Formula & Symmetry & Case & Method & Remark & Result & lab value \\
\hline
Fe3CoAl2In2 & P4mm, No. 99 & (2,2) superlattice & SevenNet-l3i5 (machine-learned potential) & - & modulus of rigidity (Hill average) 65.70 GPa; VRH-averaged elastic modulus E 172.7 GPa; maximum zone-centre phonon frequency ω_max of the modelled cell 343.2 cm-1; Poisson's ratio νH in the Hill approximation 0.315; longitudinal sound velocity vl (polycrystalline) 5.582 km s⁻¹; vt (polycrystal) 2.904 km s⁻¹ & - \\
Ca2MoSeO8 & P2/c, No. 13 & (2,2) superlattice & r2SCAN & - & theoretical density 4.157 g/cm^3; ⟨dNN⟩ 1.835 Å; a-axis lattice constant 5.146 Å; lattice constant b 11.50 Å; unit-cell edge length c 5.171 Å; lattice angle β of the conventional cell 90.00 degrees & - \\
Zr2PdPtCu2In2 & Pmmm, No. 47 & (2,2) superlattice & PBEsol & - & cell volume per atom 16.9 Å³/atom & - \\
ZrCu2Ag3 & Imm2, No. 44 & - & MACE-MPA-0 (machine-learned potential) & - & formation enthalpy -0.01 eV atom⁻¹ & - \\
HfV2MoN2 & Imm2 & - & SG4 & doubtful: it includes the strain energy of another functional's geometry & formation enthalpy -0.83 eV atom⁻¹ & - \\
GeAsSe & C2/m, No. 12 & - & rev-vdW-DF2 & - & formation enthalpy -0.09 eV atom⁻¹ & - \\
V4MoWMnFe & Pmm2, No. 25 & (1,1) superlattice & HISS & - & cell volume per atom 12.8 Å³/atom & - \\
MoWCr2Ni2 & Imm2 & 1 + 1 superlattice & r2SCAN & - & DOS near EF (about ±0.4 eV) 1.078 states/eV per atom & - \\
AlGaTe2 & P4/mmm, No. 123 & (1,1) superlattice & r²SCAN+D3(BJ) & - & DOS near EF (about ±0.4 eV) 0.371 states/eV per atom & - \\
D023 TiAl3 & I4/mmm, No. 139 & - & r²SCAN+rVV10 & - & formation enthalpy -0.45 eV atom⁻¹ & TiAl3 (DO22, I4/mmm): formation enthalpy = -146.4 kJ/mol, or -0.3793 eV/atom (298 K) \\
Cs3Rb3TeSe5 & P31m & 1 + 1 superlattice & mBJ & - & calculated E_gap 1.63 eV & - \\
GdLuO3 & P3m1, No. 156 & (1,1) superlattice & r2SCAN & - & cell volume per atom 13.5 Å³/atom & - \\
L12 TiIr3 & Pm-3m, No. 221 & - & r²SCAN+rVV10 & - & formation enthalpy -0.78 eV atom⁻¹ & - \\
WV2Re2Al & Pm, No. 6 & (2,2) superlattice & HSE06 & - & DOS near EF (about ±0.4 eV) 0.395 states/eV per atom & - \\
Mg2PdCu3 & R-3m, No. 166 & - & r²SCAN+rVV10 & - & calculated E_gap 0.00 eV & - \\
In2BrCl & P4/mmm & 1 + 1 superlattice & r2SCAN & - & electron effective mass m* 0.30 mₑ & - \\
AgLaPd2Al2 & P-3m1, No. 164 & - & RPA@r²SCAN & - & formation enthalpy -0.67 eV atom⁻¹ & - \\
Mo2BC2 & Imm2 & - & PET-MAD-S 1.6 (machine-learned potential) & - & bulk modulus B0 298 GPa & - \\
Ba2Ag4Zn2SiGe & Pmm2, No. 25 & (1,1) superlattice & PBEsol & - & DOS near EF (about ±0.4 eV) 0.361 states/eV per atom & - \\
ZrHfCrSe & Pmma & 2 + 2 superlattice & PBEsol & - & net magnetic moment μ 0.51 μB per atom & - \\
ZnHg2SSe2 & Cmc21 & - & SG4 & - & cell volume per atom 25.3 Å³/atom & - \\
ScBi & P63/mmc & - & r2SCAN & - & DOS near EF (about ±0.4 eV) 0.224 states/eV per atom & - \\
VRu2Zn & Fm-3m, No. 225 & - & RPA@PBEsol & doubtful: it includes the strain energy of another functional's geometry & formation enthalpy -0.23 eV atom⁻¹ & - \\
Si2SnGe & P-4m2, No. 115 & (2,2) superlattice & MACE-MPA-0 (machine-learned potential) & - & Debye temperature from elastic constants 306.8 K & - \\